Crystal & Space group & System & Theory & Remark & a$_{iso}$(²⁷Al) [MHz] & ²⁷Al anisotropic hyperfine constant b (A∥ = a + 2b) [MHz] \\
\hline
wurtzite AlN & P63mc & Y on Al's site next to a vacancy of Al, charge 0, spin 3/2, about Cs symmetry, nucleus: Al with 4 N at 1.87 to 1.88 Å, 1.88 Å from the atom with the most spin, mean of 2 alike & DD-PBE0 on HSE06 geometries & the isotropic part lacks core polarization & -9.41 & 0.39 \\
alpha-alumina & R$\bar{3}$c & hafnium-for-aluminum substitution paired with a silicon-for-aluminum substitution, charge -1, spin 1/2, about C3 symmetry, nucleus: Al with 6 O at 1.85 to 1.98 Å, 4.69 Å from the atom with the most spin, mean of 3 alike & DD-PBE0 on HSE06 geometries & this charge is never the stable one; the isotropic part lacks core polarization & 6.94 & 0.46 \\